DFT results

crystal	space group	functional	remark	result
Zr5ZnPb3	#193	r²SCAN	-	bulk modulus 108 GPa
LiRh3O6	Pnma	r²SCAN	the magnetic order is undecided	largest atomic moment 0.30 μB; magnetisation 0.00 T; size of the spin polarisation at Fermi level 0.00 %; lead of parallel spins over the best other order -3 meV per magnetic atom